DFT results

formula; symmetry; system; theory; remark; defect formation enthalpy ΔH_f [eV]
ordered Sc0.375Ga0.375Al0.25N; P-4, tetragonal; neutral Li_i, 32 atoms per supercell, pure elements as reference; HSE06; doubtful: it includes the strain energy of another functional's geometry; 1.68
PdTa2; P4/nmm, tetragonal; neutral V_Ta (next to 1 Pd and 13 Ta), Ta-rich environment, 24 atoms per supercell; PBEsol; -; 3.46
AgIn5S4Se4; P-42m; neutral Cu interstitial, 28-atom cell, from the pure elements; PET-OMat-S (machine-learned potential); -; -0.10
Ga3PtBa; I4mm, tetragonal; neutral V_Pt, 25 atoms per supercell, pure elements as reference; MS0; doubtful: it includes the strain energy of another functional's geometry; 2.26
MnMg3N3; Cmcm, orthorhombic; neutral V_N (5-fold site), 28 atoms per supercell, pure elements as reference; PBEsol; doubtful: it includes the strain energy of another functional's geometry; 3.30
Rb2Po3; Cc; neutral Po vacancy (site 1 of 3), 30-atom cell, Rb-rich; LDA; doubtful: it includes the strain energy of another functional's geometry; -0.11
GaZn7La2; P-4m2, tetragonal; neutral V_Zn (site 5 of 5), 30 atoms per supercell, pure elements as reference; r2SCAN+SOC; -; 1.40
Al3Ag5; C2/m, monoclinic; neutral V_Ag (site 2 of 3), Ag-rich environment, 24 atoms per supercell; r2SCAN; -; 0.63
Mo2C; Pnnm, orthorhombic; neutral V_C, Mo-rich environment, 24 atoms per supercell; PBEsol; -; 0.66
Nb5S2; P-1, triclinic; neutral V_Nb (13-fold site), Nb-rich environment, 28 atoms per supercell; PBEsol; -; 1.71
Pd2BaGeAs; I4/mmm, tetragonal; neutral V_Pd (5-fold site), 30 atoms per supercell, pure elements as reference; HSE06; doubtful: it includes the strain energy of another functional's geometry; 1.79
BeCu2Cl4; I-42m; neutral Cu interstitial, 35-atom cell, from the pure elements; MACE-MPA-0 (machine-learned potential); -; 1.68